Computed values

r2SCAN0 run on BaHf(BO3)2 (space group R-3) (remark: without LO-TO splitting) finished: maximum zone-center phonon frequency (no LO-TO splitting) = 1302 cm-1
r2SCAN+U run on BaV2O6 (space group C2) finished: formation energy = -2.66 eV atom⁻¹; vs expt.: BaV2O6 (C222): formation enthalpy -2282 kJ/mol (298 K)
r2SCAN0 run on Hf2YRbO6 (space group No. 12) finished: computed direct band gap = 6.95 eV, mass density = 6.49 g/cm³, energy above the lowest-energy combination of other phases = 40 meV/atom
HSE06, without spin-orbit coupling run on VBO4 (space group I41/amd), wavelength: 450, thickness: 1000, diameter: 30, bias: 2, gap: HSE06, bands: semilocal finished: computed photodiode band gap = 2.39 eV